DFT results

SiC in P63mc, wurtzite structure, in shear on (0001) along [2-1-10], other stresses relaxed | DFT (r2SCAN) | shortest Si–C bond length at peak stress among bonds present in the unstrained crystal 1.82 Å | maximum Si–C bond length at peak stress (bonds as defined in the unstrained crystal) 1.99 Å